Simulation summary

GGA-PBEsol gives Ge1 O8 Si2 Sn1 (Immm) (uniaxially strained by -1% along [100]) a hole effective mass mh* harmonically averaged over directions of 1.316 m_e, an energy relative to the unstrained structure of 1.358 meV/atom and a uniaxial stress (+ tensile, − compressive) of -4.487 GPa. GGA-PBEsol predicts that Na2 Nb1 O6 Ta1 (P4/mmm) (+1.12% shear deformation between [001] and [100]) (remark: doubtful) has a hole effective mass mh* harmonically averaged over directions of 1.637 m_e. GGA-PBE gives Hf2 O16 Si4 Sn1 Zr1 (Immm) a hole effective mass mh* harmonically averaged over directions of 1.771 m_e. GGA-PBEsol gives ordered Sc0.75Al0.25N (P-43m) (uniaxially strained by -1.5% along [110]) a hole effective mass mh* harmonically averaged over directions of 2.090 m_e, an energy relative to the unstrained structure of 1.408 meV/atom and a uniaxial stress (+ tensile, − compressive) of -2.251 GPa. GGA-PBEsol predicts that La1 O4 Pb1 Sc1 (I4mm) has a hole effective mass mh* harmonically averaged over directions of 0.845 m_e. GLLB-SC gives Na2GeO3 (Cmc21) (remark: doubtful) a hole effective mass mh* harmonically averaged over directions of 4.314 m_e. GGA-PBEsol predicts that Ge1 Hf1 O4 (P321) (external pressure of 0.5 GPa) (remark: doubtful) has a hole effective mass mh* harmonically averaged over directions of 3.525 m_e. GGA-PBEsol predicts that Ga3AlSb4 (Pmm2) (remark: doubtful: the gap is so narrow that the bands may be inverted) has a hole effective mass mh* harmonically averaged over directions of 0.071 m_e. r²SCAN gives 4H-SiC ((11-20) in-plane biaxial strain of +2%) a hole effective mass mh* harmonically averaged over directions of 0.607 m_e. When unstrained SiC (4H, P63mc) is measured, the hole mass is 1 m_e (300 K). GFN1-xTB (tight binding) predicts that GeSi4C5 (P3m1) has a hole effective mass mh* harmonically averaged over directions of 0.911 m_e, an arithmetic mean of the Voigt and Reuss shear moduli of 129.8 GPa, a Hill-averaged Young's modulus of 319.1 GPa, a C11 of 387.8 GPa and a C12 of 116.6 GPa. GGA-PBEsol gives Mg1 Pb3 S5 Sn1 (I4mm) ((100) in-plane biaxial strain of +1%) a hole effective mass mh* harmonically averaged over directions of 0.223 m_e, an energy relative to the unstrained structure of 1.350 meV/atom and an average in-plane stress (σxx + σyy)/2 (tensile > 0) of 0.922 GPa. r²SCAN gives a free-standing 2D crystal of Ga1 In1 S1 Se1 (isotropic in-plane strain of +1%) (remark: doubtful) a hole effective mass mh* harmonically averaged over directions of 0.336 m_e. DFT-LDA gives NaBiS2 (R-3m) (-0.8% biaxial strain in the (0001) plane) (remark: doubtful) a hole effective mass mh* harmonically averaged over directions of 1.175 m_e. GGA-PBEsol predicts that O6 Pb2 Sn1 Ti1 (P4/mmm) (external pressure of 2 GPa) has a hole effective mass mh* harmonically averaged over directions of 0.460 m_e. GGA-PBE gives Ge2SnN4 (R3m) (remark: doubtful) a hole effective mass mh* harmonically averaged over directions of 0.884 m_e. GGA-PBE predicts that Ca1 Pb1 S2 (R-3m) has a hole effective mass mh* harmonically averaged over directions of 0.342 m_e.